Calculated properties

We ran r2SCAN+rVV10 shifted to the HSE06 gap on C$_{12}$H$_{24}$Cl$_2$CuN$_4$O$_{18}$Sr$_2$ in P$\bar{1}$, no. 2 and found that its index of refraction at 589 nm along a principal axis tilted 46° from b is 1.54, its real part of the refractive index at 589 nm with the electric field 44° off the a axis is 1.69 and its refractive index at 13° from [001] at a wavelength of 589 nm is 1.74.

When HfP$_2$S$_6$ in P4$_2$/m, no. 84 is calculated with HSE06, the calculated band gap is 2.72 eV.